Simulation summary

crystal	space group	method	result
Rb2KAt3	#164	r2SCAN+rVV10	mean Bader basin volume (Rb) 31.2 Å³; mean Bader basin volume (K) 23.8 Å³; mean Bader basin volume (At) 70.6 Å³
C6H15BaO13P3	P-1	r2SCAN+rVV10	mean Bader basin volume (Ba) 24.5 Å³; mean Bader basin volume (H) 2.6 Å³; mean Bader basin volume (C) 10.9 Å³; mean Bader basin volume (P) 3.5 Å³; mean Bader basin volume (O) 18.2 Å³
Ba3Al2Ge3	#63	DFT-r2SCAN	mean Bader basin volume (Ba) 30.2 Å³; mean Bader basin volume (Al) 14.2 Å³; mean Bader basin volume (Ge) 37.7 Å³
LaRhBr	#166	r2SCAN+rVV10	mean Bader basin volume (La) 22.3 Å³; mean Bader basin volume (Rh) 22.6 Å³; mean Bader basin volume (Br) 39.8 Å³
Ag4MgO6	#166	DFT-r2SCAN	mean Bader basin volume (Ag) 19.3 Å³; mean Bader basin volume (Mg) 4.6 Å³; mean Bader basin volume (O) 14.3 Å³
C13H10O4S2	#11	r2SCAN+rVV10	mean Bader basin volume (C) 9.7 Å³; mean Bader basin volume (H) 6.4 Å³; mean Bader basin volume (O) 17.9 Å³; mean Bader basin volume (S) 16.2 Å³
LiTlSeO4	#173	DFT-r2SCAN	mean Bader basin volume (Li) 3.1 Å³; mean Bader basin volume (Tl) 30.3 Å³; mean Bader basin volume (Se) 8.3 Å³; mean Bader basin volume (O) 17.4 Å³
ScPdZn2	#63	DFT-r2SCAN	mean Bader basin volume (Sc) 11.9 Å³; mean Bader basin volume (Pd) 21.7 Å³; mean Bader basin volume (Zn) 16.5 Å³
LiSc2Br6	#15	r2SCAN+rVV10	mean Bader basin volume (Li) 3.9 Å³; mean Bader basin volume (Sc) 11.3 Å³; mean Bader basin volume (Br) 36.0 Å³
Ag2GeTe3	#36	r2SCAN+rVV10	mean Bader basin volume (Ag) 25.0 Å³; mean Bader basin volume (Ge) 21.1 Å³; mean Bader basin volume (Te) 37.8 Å³
Ta5Ni	C2/m	DFT-r2SCAN	mean Bader basin volume (Ta) 17.1 Å³; mean Bader basin volume (Ni) 15.6 Å³
NbV3Ru4	#123	DFT-r2SCAN	mean Bader basin volume (Nb) 14.8 Å³; mean Bader basin volume (V) 9.0 Å³; mean Bader basin volume (Ru) 17.6 Å³